| formula | symmetry | case | theory | ionization energy [eV] |
|---|---|---|---|---|
| InGa2AlSe6 (110) surface | #15 | 8.4 Å film | DFT-PBEsol | 5.6 |
| ordered Mg0.4Cd0.6Te (11-20) surface | #160 | 9.2 Å film | DFT-PBEsol | 5.5 |
| Cd4HgS4Se (010) surface | #8 | 8.3 Å film | r²SCAN+rVV10 | 6.1 |
| SnBiSe3 (010) surface | #11 | 8.1 Å film | DFT-HSE06 | 5.4 |